Simulation summary

formula  symmetry  method  single-crystal elastic constant C11 [GPa]  single-crystal elastic constant C12 [GPa]  single-crystal elastic constant C13 [GPa]  single-crystal elastic constant C33 [GPa]  single-crystal elastic constant C44 [GPa]  single-crystal elastic constant C66 [GPa]
Ti4NiZn  P4/mmm, #123  DFT-r2SCAN  221  76.9  117  154  88.4  59.2